First-principles data

r2SCAN+rVV10 gives the etch step (*NH)SiF2(CH3) + HF(g) + H2O(g) → *NH2 + H2O(g) + SiF3(CH3)(g) (HF breaking the last Si-N back bond, with H2O as the proton's relay) on α-cristobalite SiO2(101) slab terminated by 4.9 single Si–OH groups per nm² of surface (1.63 nm² cell) (remark: this method missed its lab check on barriers) a forward barrier from the adsorbed state of 0.58 eV, an E(TS) − E(separated reactants) of -0.84 eV, a reverse barrier height measured from the adsorbed product state of 0.56 eV and a ΔE_overall (maximum of later-state minus earlier-state energy, incl. desorption) of 0.89 eV.
rev-vdW-DF2//r2SCAN+rVV10 predicts that the reaction NH2* + N2H4 → NHNH2* + NH3 (surface group's replacement) on amorphous Si2N2O with 1.7 NH2, 3.4 OH and 3.4 NH per nm² (1.18 nm² cell) (remark: not checked against measurements; its edge-sharing tetrahedra may be unusually reactive; one patch of a glass that a learned potential made) has a forward barrier from the adsorbed state of 1.39 eV, a ΔE‡ relative to separated reactants of 0.46 eV and an E_a,rev (from adsorbed products) of 1.08 eV.
rev-vdW-DF2//r2SCAN+rVV10 predicts that the reaction C3H8(g) → CH(CH3)2* + H* (dissociative adsorption; CH(CH3)2 goes to the In adatom and H to the In rest atom) at an adatom and the nearest rest atom (bare In and bare In) on clean InN(0001)-2×2 with In adatoms (1.30 nm² cell) (remark: r2SCAN+rVV10 missed its lab check on barriers; its electronic state is in doubt; the path was followed in a higher electronic state; the surface has already gained unpaired spins) has an E_a (relative to the adsorbed state) of 1.71 eV and an overall energy barrier (largest rise from any state to a later one) of 1.71 eV.
r2SCAN+rVV10 predicts that the reaction N-H* + SiH3(NEt2) → N-SiH3* + HNEt2 (first ligand exchange) on β-Si3N4(0001) with NH2 at 6.0 × 10¹⁴ cm⁻² and NH at 6.0 × 10¹⁴ cm⁻² (1.50 nm² cell) (remark: this method missed its lab check on barriers) has a forward barrier from the adsorbed state of 1.24 eV, a ΔE‡ relative to separated reactants of 0.70 eV, an E_a,rev (from adsorbed products) of 1.38 eV and an effective activation barrier E_eff (maximum height of any state above any preceding state, desorption included) of 1.24 eV.